With r2SCAN+rVV10, we obtain for a neutral As atom on P's site in clean GaP(110) (1.25 nm² cell) (remark: this method missed its lab check) a total-energy difference E$_{surface}$ layer − E$_{6th}$ layer of -0.27 eV, a segregation energy from the 6th to the 2nd atomic layer, negative if favorable of -0.01 eV, a segregation energy from the sixth atomic layer to the third atomic layer, negative if favourable of -0.04 eV and a ΔE$_{seg}$ (L6 → L4), <0 favourable of 0.00 eV. With rev-vdW-DF2//r2SCAN+rVV10, we obtain for a neutral C atom on Sb's site in clean AlSb (110) (1.61 nm² cell) (remark: r2SCAN+rVV10 missed its lab check) a total-energy difference E$_{surface}$ layer − E$_{6th}$ layer of 0.35 eV, a segregation energy from the 6th to the 2nd atomic layer, negative if favorable of -0.29 eV, a segregation energy from the sixth atomic layer to the third atomic layer, negative if favourable of 0.10 eV and a ΔE$_{seg}$ (L6 → L4), <0 favourable of -0.06 eV. With rev-vdW-DF2//r2SCAN+rVV10, we obtain for a neutral Te atom on P's site in clean InP (110) (1.47 nm² cell) (remark: r2SCAN+rVV10 missed its lab check; may include the trapping of the dopant's carrier) a total-energy difference E$_{surface}$ layer − E$_{6th}$ layer of -1.19 eV, a segregation energy from the 6th to the 2nd atomic layer, negative if favorable of -0.45 eV, a segregation energy from the sixth atomic layer to the third atomic layer, negative if favourable of -0.34 eV and a ΔE$_{seg}$ (L6 → L4), <0 favourable of -0.13 eV. With r2SCAN+rVV10, we obtain for a neutral Cd atom on Ga's site in clean GaSb(110) (1.58 nm² cell) (remark: this method missed its lab check) a total-energy difference E$_{surface}$ layer − E$_{6th}$ layer of -0.27 eV, a segregation energy from the 6th to the 2nd atomic layer, negative if favorable of -0.19 eV, a segregation energy from the sixth atomic layer to the third atomic layer, negative if favourable of -0.03 eV and a ΔE$_{seg}$ (L6 → L4), <0 favourable of -0.02 eV. Calculations on a neutral P atom on As's site in clean InAs (110) (1.57 nm² cell) with HSE06-D3(BJ)//r2SCAN+rVV10 (remark: r2SCAN+rVV10 missed its lab check) yield a total-energy difference E$_{surface}$ layer − E$_{6th}$ layer of 0.16 eV, a segregation energy from the 6th to the 2nd atomic layer, negative if favorable of -0.01 eV, a segregation energy from the sixth atomic layer to the third atomic layer, negative if favourable of 0.03 eV and a ΔE$_{seg}$ (L6 → L4), <0 favourable of 0.00 eV. Calculations on a neutral S atom on As's site in clean GaAs (110) (1.35 nm² cell) with RPBE//r2SCAN+rVV10 (remark: r2SCAN+rVV10 missed its lab check; may include the trapping of the dopant's carrier) yield a total-energy difference E$_{surface}$ layer − E$_{6th}$ layer of -0.78 eV, a segregation energy from the 6th to the 2nd atomic layer, negative if favorable of -0.43 eV, a segregation energy from the sixth atomic layer to the third atomic layer, negative if favourable of -0.21 eV and a ΔE$_{seg}$ (L6 → L4), <0 favourable of -0.22 eV.